r2SCAN+D4 predicts that the (0001) facet of Al2GeS2 (P-3m1, trigonal) has a surface energy of 0.10 J/m².